Simulation summary

[HSE06 hybrid DFT] K2GeBr6 [#87], constrained to the K2GeCl6 lattice: computed Eg^dir = 1.575 eV